Simulation summary

Formula	Symmetry	Functional	Result
TiRuRhPt	#47	r²SCAN	interband contribution to ε2 at 3 eV 28; interband contribution to ε2 at 5 eV 6.9
La6RhZn2	P-62m	r²SCAN	plasma frequency 2.15 eV; RMS Fermi velocity 2.26 ×10⁵ m/s; product of electrical resistivity ρ and carrier mean free path λ 26.2 ×10⁻¹⁶ Ω m²; plasma frequency along the direction where it is lowest 1.80 eV; largest intraband plasma frequency 2.72 eV; resistivity–mean free path product along the best axis 16.7 ×10⁻¹⁶ Ω m²